Calculated properties

When a surface Hf atom (bonded to 6 O, and to C of the adsorbate; 1.9 Å below the adsorbate-free surface's top heavy atom) beside intact adsorbed CO on hydroxylated monoclinic HfO2(-111), with 2.3 terminal OH and 2.3 bridging OH per nm² (coverage 0.76 per nm²) is calculated with r²SCAN ΔSCF on r²SCAN+rVV10 geometries (remark: its lab check passed, but had no case like this; its calibration, in a metal, may not carry over; less sure for a transition metal in a compound), the E_B(Hf 4f7/2) (adsorbate-free surface E_vac = 0, calibrated to one experimental line) is 21.18 eV.
When a Hf atom (in Cl2Hf; bonded to 2 Cl, and to 2 O of the surface) of the adsorbed product of the step O-H* + O-HfCl3* → (O)2HfCl2* + HCl (earlier: HfCl4 binds at O-H and loses Cl as HCl) on SiO2 (amorphous, 4.1 surface OH per nm²) (θ = 0.69 nm⁻²) is calculated with PBEsol ΔSCF on r²SCAN+rVV10 geometries (remark: its lab check passed, but had no case like this; one small patch, and a learned potential made the glass; the surface is metastable, as it has a lower form; its calibration, in a metal, may not carry over; the product may have lower forms; less sure for a transition metal in a compound), the E_B(Hf 4f7/2) (adsorbate-free surface E_vac = 0, calibrated to one experimental line) is 22.93 eV.